First-principles data

- (Ca, Zr)-codoped w-AlN with Ca on 8.33% and Zr on 8.33% of cation sites, stress-free, Al₄₀Ca₄Zr₄N₄₈ SQS supercell, one configuration, monodomain: r2SCAN+rVV10 (remark: this method missed its lab check) piezoelectric strain coefficient d33 9.0 pm/V, piezoelectric strain coefficient d31 -3.7 pm/V, piezoelectric strain coefficient d15 -3.7 pm/V, d33,f (clamped film, along c) 6.02 pm/V
- wurtzite GaN with Be on 12.5% of the cation sites and Si on 12.5% of the cation sites, stress-free, one quasi-random Ga36Be6Si6N48 cell, single domain: DFT (PBEsol) (remark: the same calculation in r2SCAN+rVV10 missed its lab check) piezoelectric strain coefficient d33 2.1 pm/V, piezoelectric strain coefficient d31 -1.2 pm/V, piezoelectric strain coefficient d15 -2.6 pm/V, d33,f (clamped film, along c) 1.52 pm/V
- beryllium-doped wurtzite ZnO (4.17% of cation sites), stress-free, Zn₄₆Be₂O₄₈ SQS supercell, one configuration, monodomain: hybrid DFT (HSE06) (remark: the same calculation in r2SCAN+rVV10 missed its lab check) piezoelectric strain coefficient d33 9.3 pm/V, piezoelectric strain coefficient d31 -4.6 pm/V, piezoelectric strain coefficient d15 -9.6 pm/V, d33,f (clamped film, along c) 5.07 pm/V
- Pca2₁ ZrO₂ with Lu on 6.25% and Nb on 6.25% of the cation sites, zero stress, single Zr₂₈Lu₂Nb₂O₆₄ SQS, single domain, axis 1 ∥ long axis, axis 3 ∥ P (fluorite reference): DFT (PBEsol) (remark: not checked against measurements) piezoelectric strain coefficient d33 -2.4 pm/V, piezoelectric strain coefficient d31 -3.0 pm/V, piezoelectric strain coefficient d32 -3.0 pm/V, piezoelectric strain coefficient d15 -3.3 pm/V, piezoelectric strain coefficient d24 10.3 pm/V, d33,f (clamped film, along c) -4.36 pm/V
- indium-doped wurtzite Ga₀.₇₅Sc₀.₂₅N (12.5% of cation sites), stress-free, Ga₃₀Sc₁₂In₆N₄₈ SQS supercell, one configuration, monodomain: DFT (r2SCAN) (remark: the same calculation in r2SCAN+rVV10 missed its lab check) piezoelectric strain coefficient d33 9.1 pm/V, piezoelectric strain coefficient d31 -3.7 pm/V, piezoelectric strain coefficient d15 -3.5 pm/V, d33,f (clamped film, along c) 5.70 pm/V
- wurtzite Zn₀.₆₇Mg₀.₃₃O with scandium substituted on 4.17% of cation sites and a compensating cation-vacancy concentration of 2.08% of cation sites, stress-free, Zn₂₉Mg₁₆Sc₂O₄₈ SQS supercell, one configuration, monodomain: hybrid DFT (HSE06) (remark: the same calculation in r2SCAN+rVV10 missed its lab check; functionals disagree widely) piezoelectric strain coefficient d33 38.1 pm/V, d33,f (clamped film, along c) 20.50 pm/V
- wurtzite Ga0.75Sc0.25N with Y on 12.5% of the cation sites, stress-free, one quasi-random Ga30Sc12Y6N48 cell, single domain: DFT (LDA) (remark: the same calculation in r2SCAN+rVV10 missed its lab check) piezoelectric strain coefficient d33 24.2 pm/V, piezoelectric strain coefficient d31 -9.1 pm/V, piezoelectric strain coefficient d15 -3.7 pm/V, d33,f (clamped film, along c) 12.37 pm/V
- (Li, Si)-codoped w-AlN with Li on 4.17% and Si on 8.33% of cation sites, stress-free, Al₄₂Si₄Li₂N₄₈ SQS supercell, one configuration, monodomain: DFT (PBEsol) (remark: the same calculation in r2SCAN+rVV10 missed its lab check) piezoelectric strain coefficient d33 6.1 pm/V, piezoelectric strain coefficient d31 -2.5 pm/V, piezoelectric strain coefficient d15 -3.0 pm/V, d33,f (clamped film, along c) 4.56 pm/V
- Pca2_1 HfO₂:(Al,Ge) with 12.5% Al and 6.25% Ge on the cation sublattice and 3.12% charge-compensating V_O on the O sublattice, zero stress, single Hf₂₆Al₄Ge₂O₆₂ SQS, single domain, axis 1 ∥ long axis, axis 3 ∥ P (fluorite reference): DFT (LDA) (remark: not checked against measurements; the polar phase is strongly distorted; uncertain, as one strain is very soft) piezoelectric strain coefficient d33 -1.3 pm/V, piezoelectric strain coefficient d31 0.1 pm/V, piezoelectric strain coefficient d32 -1.9 pm/V, piezoelectric strain coefficient d15 1.4 pm/V, piezoelectric strain coefficient d24 12.9 pm/V
- (Mg, Zr)-codoped w-AlN with Mg on 16.7% and Zr on 16.7% of cation sites, stress-free, Al₃₂Mg₈Zr₈N₄₈ SQS supercell, one configuration, monodomain: r2SCAN+rVV10 (remark: this method missed its lab check) piezoelectric strain coefficient d33 16.5 pm/V, piezoelectric strain coefficient d31 -6.1 pm/V, piezoelectric strain coefficient d15 -3.1 pm/V, d33,f (clamped film, along c) 10.17 pm/V
- polar o-HfO₂ with 12.5% of the cations replaced by Sn, zero stress, single Hf₂₈Sn₄O₆₄ SQS, single domain, axis 1 ∥ long axis, axis 3 ∥ P (fluorite reference): DFT (PBEsol) (remark: not checked against measurements) piezoelectric strain coefficient d33 -3.0 pm/V, piezoelectric strain coefficient d31 -6.5 pm/V, piezoelectric strain coefficient d32 -1.1 pm/V, piezoelectric strain coefficient d15 -4.6 pm/V, piezoelectric strain coefficient d24 5.3 pm/V, d33,f (clamped film, along c) -4.88 pm/V
- wurtzite ZnO with Na on 4.17% of the cation sites and Ga on 4.17% of the cation sites, stress-free, one quasi-random Zn44Na2Ga2O48 cell, single domain: DFT (r2SCAN) (remark: the same calculation in r2SCAN+rVV10 missed its lab check) piezoelectric strain coefficient d33 11.9 pm/V, piezoelectric strain coefficient d31 -5.8 pm/V, piezoelectric strain coefficient d15 -12.8 pm/V, d33,f (clamped film, along c) 5.93 pm/V
- Pca2_1 ZrO₂:Ca with 3.12% Ca on the cation sublattice and 1.56% compensating plus 1.56% uncompensated V_O on the O sublattice, zero stress, single Zr₃₁CaO₆₂ SQS, single domain, axis 1 ∥ long axis, axis 3 ∥ P (fluorite reference): DFT (PBEsol) (remark: not checked against measurements) piezoelectric strain coefficient d33 -3.0 pm/V, piezoelectric strain coefficient d31 -0.5 pm/V, piezoelectric strain coefficient d32 -3.3 pm/V, piezoelectric strain coefficient d15 -1.8 pm/V, piezoelectric strain coefficient d24 10.4 pm/V, d33,f (clamped film, along c) -4.32 pm/V
- wurtzite AlN with Ca on 4.17% of the cation sites and Hf on 4.17% of the cation sites, stress-free, one quasi-random Al44Ca2Hf2N48 cell, single domain: DFT (LDA) (remark: the same calculation in r2SCAN+rVV10 missed its lab check) piezoelectric strain coefficient d33 8.7 pm/V, piezoelectric strain coefficient d31 -3.5 pm/V, piezoelectric strain coefficient d15 -3.5 pm/V, d33,f (clamped film, along c) 5.97 pm/V
- polar o-ZrO₂ with 9.38% of the cations replaced by Ti, zero stress, single Zr₂₉Ti₃O₆₄ SQS, single domain, axis 1 ∥ long axis, axis 3 ∥ P (fluorite reference): hybrid DFT (HSE06) (remark: not checked against measurements) piezoelectric strain coefficient d33 -1.9 pm/V, piezoelectric strain coefficient d31 -10.3 pm/V, piezoelectric strain coefficient d32 -2.2 pm/V, piezoelectric strain coefficient d15 -9.9 pm/V, piezoelectric strain coefficient d24 8.6 pm/V, d33,f (clamped film, along c) -4.51 pm/V
- wurtzite ZnO with Cd on 25% of the cation sites, stress-free, one quasi-random Zn36Cd12O48 cell, single domain: DFT (r2SCAN) (remark: the same calculation in r2SCAN+rVV10 missed its lab check) piezoelectric strain coefficient d33 17.2 pm/V, piezoelectric strain coefficient d31 -8.2 pm/V, piezoelectric strain coefficient d15 -16.2 pm/V, d33,f (clamped film, along c) 7.56 pm/V